Computed values

Sm3CuGeS7 (space group P63, No. 173) by DFT-r2SCAN (remark: 4f levels left out) -> calculated band gap 1.99 eV [measured: band gap = 2.29 eV (hexagonal, approximate)]
rock-salt scandium monoselenide (space group Fm-3m, No. 225) by DFT-PBEsol -> logarithmic average phonon frequency ω_log 12.2 meV, London magnetic penetration depth of the defect-free crystal 45 nm, ξ0 (clean limit) 59 nm, Fermi-surface variation of the superconducting energy gap Δ 66 %, λ⟨ω²⟩ 211 meV²
Lu2TcAg intermetallic (space group P4/mmm, No. 123) by DFT-r2SCAN -> density 11.31 g/cm^3, energy above the lowest-energy combination of other phases 26 meV/atom, atomization energy per atom 4.69 eV atom⁻¹, total DOS at the Fermi energy 0.65 per eV per atom
CrSBr (chromium thiobromide) (space group Pmmn, No. 59) by r2SCAN+rVV10 -> density 4.09 g/cm^3, energy above the lowest-energy combination of other phases -3 meV/atom, atomization energy per atom 3.84 eV atom⁻¹ [measured: density = 4.148 g/cm³ (single crystal, 100 K, X-ray density, single-crystal X-ray diffraction)]